trigonal ordered SnS1.5Se0.5 (P3m1, No. 156) by PBE+D3(BJ) -> K0 35 GPa
Mg3NiSi2O8 (Pmc21) by SevenNet-l3i5 (machine-learned potential) -> K0 120 GPa
tetragonal SnHfO4 (P-42_1m, No. 113) by PBEsol -> K0 206 GPa
cubic CdSe (Fm-3m, No. 225) by r2SCAN -> K0 70 GPa; vs measured: bulk modulus = 74 GPa (6-coordinate, high-pressure phase)
tetragonal NbW2 (I4/mmm, No. 139) by PBE -> K0 256 GPa
tetragonal CaOsO2S (P4/mmm, No. 123) by MACE-MPA-0 (machine-learned potential) (remark: doubtful: it relaxed to a cell whose proportions differ from the given one's by over 8%) -> K0 147 GPa
cubic Fe6AlSbN2 (Fm-3m, No. 225) by PET-OMat-S (machine-learned potential) -> K0 98 GPa
wurtzite BP (P63mc) by vdW-DF-C09 -> K0 165 GPa; vs measured: BP (F-43m): bulk modulus = 173 GPa
rhombohedral Fe4Pd2AlBi (R3m, No. 160) by PET-OMat-S (machine-learned potential) -> K0 110 GPa
cubic GaAs (Fm-3m, No. 225), on the lattice of InAs by GFN1-xTB (tight binding) -> K0 70 GPa; vs measured: unstrained GaAs (F-43m): bulk modulus = 74.8 GPa (single crystal, 300 K, from single-crystal elastic constants)
tetragonal ordered AlP0.5As0.5 (P-4m2, No. 115) by GFN1-xTB (tight binding) -> K0 69 GPa
NaCl-type InSe by PBE+D3 -> K0 54 GPa; vs measured: bulk modulus = 51.2 GPa (rock-salt, high-pressure phase, extrapolated to zero pressure, powder XRD)
ZrSe2 (P-3m1) by SevenNet-l3i5+D3(BJ) (machine-learned potential) -> K0 38 GPa
hexagonal InP (P6_3/mmc, No. 194) by GFN1-xTB (tight binding) -> K0 92 GPa; vs measured: InP (cubic, F-43m): bulk modulus = 71 GPa
monoclinic Ni3Cu3Sn2 (Pm, No. 6) by MACE-MPA-0 (machine-learned potential) -> K0 135 GPa
rhombohedral Pb2NbTiO6 (R3m, No. 160) by SevenNet-l3i5 (machine-learned potential) -> K0 119 GPa